formula	symmetry	system	method	remark	result
chalcopyrite AgAlTe2	-	iron-for-aluminum substitution (Fe_Al), substituted fraction x = 1/8	r²SCAN	-	net spin magnetic moment per cell 5 μ_B; highest spin moment of any atom 3.638 μ_B
BaCo3NiO8	R-3m	Rh substituting for Ni, 1 in 4	r2SCAN+rVV10	-	net spin magnetic moment per cell 3 μ_B; highest spin moment of any atom 0.470 μ_B
cubic Zn4B6O13	I-43m	copper-for-zinc substitution (Cu_Zn), substituted fraction x = 1/8	LDA	-	net spin magnetic moment per cell 1 μ_B; highest spin moment of any atom 0.634 μ_B
cubic La2O3	Ia-3	neutral lanthanum monovacancy (V_La) (site 2 of 2), 40-atom supercell	WC	-	net spin magnetic moment per cell 3 μ_B; highest spin moment of any atom 0.185 μ_B
Rb2TiBr6	Fm-3m	neutral Rb vacancy, 36-atom cell	DD-RSH-CAM	doubtful	net spin magnetic moment per cell 1 μ_B
InAl5P3Sb3	P3m1	Cd substituting for In, 1 in 4	LDA	doubtful	net spin magnetic moment per cell 0.007 μ_B; highest spin moment of any atom 0.001 μ_B
ScInN2	Pmc21	neutral N vacancy (site 2 of 2), 32-atom cell	r2SCAN+D3(BJ)-ATM	-	net spin magnetic moment per cell 0.999 μ_B; highest spin moment of any atom 0.071 μ_B
stannite-type Cu2ZnGeTe4	-	cobalt-for-germanium substitution (Co_Ge), substituted fraction x = 1/4	PBEsol+SOC	doubtful: the moment doesn't fit the electron count, so bands are partly filled on this k-mesh	net spin magnetic moment per cell 2.111 μ_B; highest spin moment of any atom 1.698 μ_B; highest atom-resolved orbital moment m_L in absolute value 0.212 μ_B
15R-SiC	R3m	manganese-for-silicon substitution (Mn_Si) (site 2 of 5), substituted fraction x = 1/20	r²SCAN	-	net spin magnetic moment per cell 3 μ_B; highest spin moment of any atom 2.865 μ_B
hexagonal LiBaP	P-6m2	scandium-for-barium substitution (Sc_Ba), substituted fraction x = 1/8	GGA-PBEsol	doubtful: the moment doesn't fit the electron count, so bands are partly filled on this k-mesh	net spin magnetic moment per cell 0.778 μ_B; highest spin moment of any atom 0.271 μ_B
monoclinic MgCdSSe	Cm	copper-for-magnesium substitution (Cu_Mg) (next to 1 S and 3 Se), substituted fraction x = 1/8	r2SCAN+D3(BJ)-ATM	doubtful: the moment doesn't fit the electron count, so bands are partly filled on this k-mesh	net spin magnetic moment per cell 0.829 μ_B; highest spin moment of any atom 0.319 μ_B
InGa3Al4N8	P3m1	Zn substituting for Al (site 4 of 4), 1 in 12	r²SCAN	doubtful	net spin magnetic moment per cell 0.280 μ_B; highest spin moment of any atom 0.038 μ_B
Sr5Cu2O8	I4/mmm	neutral N interstitial, 45-atom cell	r²SCAN	-	net spin magnetic moment per cell 1 μ_B; highest spin moment of any atom 0.501 μ_B
tetragonal SnSi5C6	P-4m2	neutral tin monovacancy (V_Sn), 48-atom supercell	r²SCAN	doubtful: the moment doesn't fit the electron count, so bands are partly filled on this k-mesh	net spin magnetic moment per cell 1 μ_B; highest spin moment of any atom 0.140 μ_B
LiNbO2	P63/mmc	Mn substituting for Li, 1 in 8	r²SCAN	-	net spin magnetic moment per cell 4.002 μ_B; highest spin moment of any atom 4.224 μ_B
orthorhombic NaLiY2F8	Cmcm	neutral lithium self-interstitial (Li_i), 24-atom supercell	GGA-PBEsol	doubtful: two programs disagree under PBEsol	net spin magnetic moment per cell 1 μ_B